First-principles data

| Formula | Space group | Case | Functional | Remark | Enthalpy of formation [eV/atom] |
|---|---|---|---|---|---|
| Mg₁₂Sc | I4/mmm, #139 | - | DFT-r2SCAN | - | 0.04 |
| Cr4N | Fdd2 | - | DFT-HSE06 | doubtful: it includes the strain energy of another functional's geometry | 0.82 |
| HfS | I41md | - | r2SCAN+SOC | doubtful: it includes the strain energy of another functional's geometry | -1.68 |
| SrNi2Ge2 | I4/mmm | - | DFT-PBEsol | - | -0.55 |
| AlInSi2S6 | P312 | - | r2SCAN+D3(BJ) | - | -0.88 |
| TaSnPt₂Se₈ | Pm, #6 | sheet, 1L | r2SCAN+D3(BJ) | - | -0.43 |
| AgIn₁₂Bi₆ | R-3, #148 | - | DFT-HSE06 | doubtful: it includes the strain energy of another functional's geometry | 0.07 |
| ZrSn₃S₈ | P3m1, #156 | - | vdW-DF-C09 | doubtful: it includes the strain energy of another functional's geometry | -0.90 |
| Sn₆Te₅ | C2/m, #12 | - | DFT-PBEsol | - | -0.15 |
| V3W5 | Im-3m | - | RPA@r2SCAN | - | -0.06 |
| TiNbO₄ | I4₁md, #109 | - | DFT (LDA) | doubtful: it includes the strain energy of another functional's geometry | -3.23 |
| NiCu2Zn3 | P4/mmm | - | DFT (LDA) | doubtful: it includes the strain energy of another functional's geometry | -0.16 |
| InTaO₃ | C2/m, #12 | - | DFT-r2SCAN | - | -2.41 |
| TaNb3C2 | Pmc21 | - | DFT-r2SCAN | - | -0.65 |
| BaZnGa | Pnma, #62 | - | DFT-PBEsol | - | -0.34 |
| Ga₂S₂Te | Cc, #9 | - | DFT-PBEsol | - | -0.52 |